Calculated properties

When GeNbSbO₆ (space group P3, trigonal) is calculated with r²SCAN+rVV10, the modulus of rigidity (G) is 43 GPa and the Young's modulus is 106 GPa.

When Ni₃Be₅ (space group Im-3m, cubic) is calculated with DFT-r2SCAN, the magnetic moment is 0.00 μB per atom.

We ran DFT-r2SCAN on a (811)-oriented surface of Zr₆TaSbO₁₇ (space group Ima2, orthorhombic) (remark: may be polar) and found that its E_surf is 1.47 J/m².

When AgGaTeS (space group Pna21) (temperature: 900, bands: hse06, carriers: electrons, doping: 19) is calculated with AMSET without the carriers' screening of phonons (r²SCAN's bands fitted to HSE06's, with spin-orbit coupling), the relative contribution of polar optical phonons to electron scattering in the pure crystal at 900 K is 91 %, the inverse electron lifetime due to polar phonons in the impurity-free crystal at 900 K is 78.8 per ps and the thermoelectric power from AMSET for 10¹⁹ electrons/cm³ at 900 K is -203 uV/K.

We ran r²SCANh on BiTaO4 (space group Pnna) and found that its computed band gap is 4.37 eV. In the lab, BiTaO4 (phase not stated) shows a band gap of 2.7 eV.

We ran r²SCAN+D4 on SbBrF₂ (space group P2₁/c, monoclinic) and found that its magnetic moment is 0.00 μB per atom.

When LaCdGaTiO6 (space group Pc) is calculated with r²SCANh, the computed min. direct gap is 4.57 eV, the computed Eg^SOC is 4.51 eV, the density is 6.80 g/cm³ and the energy above the convex hull of competing phases is 33 meV/atom.

When a (101)-oriented surface of Na₄Pd₂O (space group I4/mmm, tetragonal) is calculated with DFT-r2SCAN, the E_surf is 0.46 J/m².